Calculated properties

Within HSE06, AgNiSbS3 (P2_12_12_1) is found to have a calculated smallest valence-to-conduction band separation at the same k-point of 1.78 eV, a calculated Eg^SOC of 1.71 eV and a calculated lowest direct bandgap including spin-orbit interaction of 1.77 eV.